Calculated properties

Q: What does r2SCAN+U+rVV10 give for monoclinic Sr$_{2}$VCl$_{6}$ (C2/m) (remark: without scattering by spins)?
A: The a-axis lattice thermal conductivity κ$_{lat}$ at room temperature (r2SCAN+U, phonon BTE) is 2.32 W/(m·K), the lattice thermal conductivity along the b axis at room temperature (BTE, r2SCAN+U) is 3.79 W/(m·K), the c-axis lattice thermal conductivity at room temperature from the Boltzmann transport equation with r2SCAN+U is 2.10 W/(m·K), the orientation-averaged κ$_{ph}$ at room temperature with all elements monoisotopic (Boltzmann transport, r2SCAN with a Hubbard U correction) is 2.75 W/(m·K) and the lattice thermal conductivity κ$_{l}$ along the highest-conductivity direction at room temperature, calculated using r²SCAN+U with a dispersion correction is 3.8 W/(m·K).